DFT results

Within rVV10, C1 O2 in Fm-3m is found to have an electronic DOS in a window of about ±0.2 eV centered on the Fermi energy of 0.838 states/eV per atom, a Fermi-surface average of v_F of 3.525 10⁵ m/s and a ΔE (vs. P42/mnm phase) of 3541 meV atom⁻¹. Within HSE06 hybrid DFT, O3 W1 in Pm-3m is found to have a calculated band gap of 1.7 eV. When O3 W1 (phase not stated) is measured, the band gap is 2.8 eV (orthorhombic).